Calculated properties

NiMoP2 (P63/mmc, #194), uniaxial [0001] strain of -1.2%
functional: MACE-MPA-0 (machine-learned potential)
strain energy E_s: 1.536 meV/atom
longitudinal stress in uniaxial tension (+) or compression (−): -3.103 GPa

diamond (C), +1% isotropic strain within the (001) plane
functional: DFT (PBEsol)
strain energy E_s: 3.897 meV/atom
mean biaxial stress (tension positive): 11.30 GPa

ScInN2 (C2/m), -1% biaxial strain in the (001) plane
functional: DFT-LDA
strain energy E_s: 2.946 meV/atom
mean biaxial stress (tension positive): -4.120 GPa

IrAgCdSn (P21), +1.6% biaxial strain in the (100) plane
functional: PET-OMAD-S (machine-learned potential)
strain energy E_s: 4.863 meV/atom
mean biaxial stress (tension positive): 2.516 GPa

4H-SiC, +4.5% isotropic strain within the (0001) plane
functional: GFN1-xTB (tight binding)
strain energy E_s: 64.22 meV/atom
mean biaxial stress (tension positive): 18.71 GPa

ordered Mg0.25Zn0.75S (P3m1, #156), +1.5% isotropic strain within the (0001) plane
functional: PET-OMat-S (machine-learned potential)
strain energy E_s: 3.645 meV/atom
mean biaxial stress (tension positive): 1.842 GPa

AuAg3In (R3m, #160), +3% isotropic strain within the (0001) plane
functional: PET-OMAD-S (machine-learned potential)
strain energy E_s: 11.13 meV/atom
mean biaxial stress (tension positive): 3.058 GPa

rutile TiO2, -2.4% isotropic strain within the (100) plane
functional: Buckingham (force field)
strain energy E_s: 11.70 meV/atom
mean biaxial stress (tension positive): -7.819 GPa